{"compound": "CaRuSn", "space_group": "P4/nmm, No. 129", "system": "(100) face, 6.8 Å film", "method": "TASK", "mean density of states in a window of roughly ±0.2 eV centred on EF [states/eV per atom]": 0.604}
{"compound": "YbHg3", "space_group": "P63/mmc", "system": "(10-10) surface, 11.2 Å film", "method": "GGA-PBEsol", "remark": "doubtful: two programs disagree under PBEsol", "mean density of states in a window of roughly ±0.2 eV centred on EF [states/eV per atom]": 0.386}
{"compound": "CoTiRhSe4", "space_group": "Cm", "system": "(010) surface, 8.7 Å film", "method": "r²SCAN", "mean density of states in a window of roughly ±0.2 eV centred on EF [states/eV per atom]": 0.308, "spin polarization near the Fermi level [%]": -0.39, "maximum site-projected spin moment [μ_B]": 2.026}
{"compound": "ZrGaSe", "space_group": "P4/nmm, No. 129", "system": "(100) face, 3.7 Å film", "method": "HISS", "mean density of states in a window of roughly ±0.2 eV centred on EF [states/eV per atom]": 0.365}